Computed values

compound & symmetry & case & theory & remark & result \\
\hline
CdSe & P63mc & prismatic stacking fault on (11-20), with a shift of 1/2[1-101] & PBEsol on r²SCAN geometries & not checked against measurements & fault energy per unit area 210 mJ/m² \\
hexagonal Mg$_3$Sn & No. 194 & r2SCAN structure & HSE06 hybrid DFT & - & mean Fermi velocity v$_F$ 9.68 ×10⁵ m/s \\
lone tungsten atom on a free-standing one-layer 1H-MoS$_2$ membrane with a small pore of two neighbouring missing S columns & - & at the transition state for passing through & r²SCAN+rVV10 & - & structural deformation energy of the sheet 2.95 eV \\
ZrO$_2$ in the monoclinic P21/c phase & - & clamped to the polar phase's (001) plane at 0% biaxial strain, in its own lowest orientation & DFT-LDA & not checked against measurements & energy above the polar Pca2_1 film -35.6 meV per formula unit \\
gas-phase reaction Mo(CO)5 + SiF(OH)(OSiH3)2 → MoH(OSiF(OSiH3)2)(CO)5 & - & second reactant: a molecular model of a silanol beside a fluoride; surface modeled: silica & r²SCAN-D4//ωB97X-D3(BJ) & not checked against measurements; the product's new H bridges the metal and a ligand's carbon & Δ$_r$H(298 K) 11.4 kJ/mol \\
4H-SiC & No. 186 & W substitutional on Si (W$_{Si}$), 4H polytype, charge +1, spin 1/2, on the quasi-cubic site of Si, about Cs symmetry, nucleus: W with 4 C at 1.98 to 2.01 Å, part of the defect and with the most spin & DD-PBE0 on HSE06 geometries & - & site spin magnetisation (Voronoi-cell integration) 0.680 electrons \\
gas-phase dissociative electron attachment e⁻ + EtCHO → CH2CH2CHO + H⁻ & - & parent molecule: propanal & r²SCAN-D4//ωB97X-D3(BJ) & not checked against measurements & reaction threshold energy from thermochemistry at 0 K 3.40 eV \\
alpha-quartz SiO2 & P3221 & Y on Si's site, net spin 2 μB at charge +1 and 1 μB at charge 0 & DD-r²SCAN & it has rearranged away from the named sites; the same atoms are lower as another defect & charge-state transition level (+1/0) referenced to the VBM 2.88 eV; charge-state transition level (+1/0) under the CBM 7.70 eV \\
defect-pyrochlore-type RbTaO$_3$ & - & stress-free, space group Fd-3m & HSE06 on r²SCAN+rVV10 geometries & not checked against measurements; the defect-pyrochlore cell's phonons weren't tested & calculated E$_g$ 4.81 eV \\
polar orthorhombic (Pca21) ZrO2 with Ga on 12.5% of the cation sites and F on 6.25% of the anion sites & - & stress-free, one quasi-random Zr28Ga4O60F4 cell, uniform polarization reversal with oxygen crossing the cation planes, through Pbcm & DFT (PBEsol) & not checked against measurements & energy barrier to polarisation reversal, ΔE$_b$ 133.6 meV per formula unit; energy difference between the reversed and initial states at fixed dopant positions 14.5 meV per formula unit; ½ΔP on switching, c-axis component 74.7 μC/cm² \\
monoclinic InGaZnO$_4$ & No. 10 & Zn-on-Ga antisite defect complexed with a Sn substitutional on Ga (Zn$_{Ga}$–Sn$_{Ga}$), Ga and Zn ordered in rows, charge 0, atom: O with 3 Zn at 1.99 to 2.05 Å and 1 Sn at 2.07 Å, 2.0 Å from the defect & r2SCAN meta-GGA & - & net Bader charge on O in the ground state -1.29 e; Δq$_{Bader}$(O) relative to the pristine bulk 0.01 e \\
Ir(211): B2* → 2 B* & - & - & RPBE//rev-vdW-DF2 & not checked against measurements & energy change of the surface reaction, each species adsorbed on its own -1.21 eV \\
Lu,Ta:HfO$_2$, orthorhombic Pbcn, 6.25% Lu + 6.25% Ta on cation sites & - & stress-free, one quasi-random Hf28Lu2Ta2O64 cell & r2SCAN meta-GGA & not checked against measurements & shortest pseudocubic lattice parameter 4.909 Å; middle pseudocubic lattice parameter 5.225 Å; longest edge of the pseudocubic cell 5.746 Å \\
In-Ga-Zn oxide (amorphous, 1:1:4 metal atomic ratio) & - & O atom (bonded to 2 In and 2 Zn; 2.52 Å from the defect) at an O vacancy (charge +2; the missing O was bonded to 2 In, 1 Ga and 1 Zn; nearest metals In at 1.9 Å, Zn at 2.0 Å, Ga at 2.4 Å, In at 2.6 Å and Zn at 3.2 Å) & LAK on r²SCAN geometries & such values missed their lab check; a learned potential made the glass & oxygen-17 quadrupolar coupling C_Q 2.55 MHz \\
amorphous Al2O3 with 7.2 OH per nm² & - & MoO2Cl2 adsorbed on a full inhibitor layer of benzotriazole (bound by benzotriazole + OH* → C6H4N3* + H2O; 3.6 per nm²), less one molecule per cell,, 1.11 nm² cell & optB88-vdW//r²SCAN+rVV10 & not checked against measurements; includes a rearrangement of the surface; one patch of a glass that a learned potential made; the slab has a lower form & adsorption energy for molecular (undissociated) adsorption, negative if favorable -1.37 eV \\
the gas-phase abstraction IrCl3 + CH3 → IrCl2 + CH3Cl & - & - & CCSD(T)//ωB97X-D3(BJ) & the same calculation in ωB97M-V missed its lab check on transition metals' reaction enthalpies; strong spin-orbit coupling is left out & Δ$_r$H(298 K) -103.0 kJ/mol \\
bare Co(0001) & - & reaction Ru(EtCp)2 → Ru(EtCp)* + EtCp* (Ru(EtCp)2 = bis(ethylcyclopentadienyl)ruthenium) at a full inhibitor layer of bis(dimethylamino)dimethylsilane (bound by SiMe2(NMe2)2 → SiC6H17N2* + ½ H2; 0.7 per nm²), 1.47 nm² cell & optB88-vdW//r²SCAN+rVV10 & not checked against measurements; from a constrained structure, not a true saddle; the inhibitors move aside, over an unknown barrier & transition-state energy referenced to the reactants at infinite separation -0.58 eV; inhibitor-induced shift in transition-state energy (inhibited minus uninhibited surface, each at its best site) -0.13 eV \\
wurtzite AlN with La on 25% of the cation sites, with the dopants filling whole columns along c & - & stress-free, Al36La12N48 cell, single domain & HSE06 hybrid DFT & not checked against measurements & elastic stiffness constant C$_{11}$ 248 GPa; elastic stiffness constant C$_{12}$ 121 GPa; elastic stiffness constant C$_{13}$ 80 GPa; elastic stiffness constant C$_{33}$ 317 GPa; elastic stiffness constant C$_{44}$ 74 GPa \\
Si$_{40}$O$_{40}$N$_{18}$C$_{10}$H$_{14}$ model of amorphous SiOCN with 11 at.% hydrogen & - & one N2 molecule, at one cell's bottleneck, in a ring of 11 Si, 2 C, 2 N and 7 O atoms, centred 2.24 Å from the nearest atom of the undisturbed glass, closest contact N to H 2.41 Å & rev-vdW-DF2 on r²SCAN+rVV10 geometries & not checked against measurements; the glass is a bond-switching model; for the intact gas, which may also react with the glass & permeation energy barrier ΔE$_{perm}$ (top of the easiest pathway through the glass, with the free gas as zero) 0.31 eV; E$_a$ for diffusion (highest transition state on the easiest route through the glass vs. the most stable site) 0.59 eV \\
surface reaction Al(CH$_3$)$_2$* + TiBr$_4$* → Al(CH$_3$)$_2$Br* + TiBr$_3$* on the Al-terminated γ-TiAl(110) surface & - & - & RPBE//rev-vdW-DF2 & may include the slab's own magnetism; a lower minimum lies just before the saddle & barrier height from the separately adsorbed reactants 0.12 eV \\
reaction Ru(PhEt)(chd)* → Ru(PhEt)* + chd* on Ru(10-15) & - & PhEt: ethylbenzene, chd: 1,3-cyclohexadiene & RPBE//rev-vdW-DF2 & a bond is so stretched that an adsorbate may be little more than its pieces & reaction barrier measured from the adsorbed reactant 0.65 eV \\
a-SiCN:H (21 at.% H, Si$_{46}$N$_{32}$C$_{26}$H$_{28}$) & - & reaction Si-C + NH3 → Si-NH2 + H-C of one molecule with one Si-C bond, at one 1.9 Å bond picked as typical, with the attacked Si bonded to 2 N and 2 C, and the leaving C to 2 H and 2 Si at angles of 107°, 110° and 112° to the bond & r²SCAN+rVV10 & the glass is a bond-switching model; this glass's gap and easiest reactions may be those of defects; the highest of 2 saddles; a higher saddle may lie on the way & transition-state ΔZPE with respect to the free molecule and the bare glass 0.11 eV \\
GB diffusion of Bi in the Σ5 (310)[001] symmetric tilt GB of fcc Cu & - & - & r2SCAN meta-GGA & this method missed its lab check; may depend on the cell's width & segregation energy from the energetically most favorable site in bulk copper (negative if exothermic) -1.65 eV \\
zinc-blende InP & No. 216 & Au substitutional on In (Au$_{In}$), net spin 3 μB at charge +1 and 2 μB at charge 0 & HSE06 hybrid DFT & the spin is unsure; such barriers missed their lab check, and real ones can be far lower & Marcus barrier for conduction-band electron capture by the +1 charge state 2.25 eV; ΔE$_b$ for hole capture, q = 0 (classical, from potential energy curves along the configuration coordinate) 0.02 eV; hole capture barrier from Marcus theory (initial charge state 0) 0.02 eV \\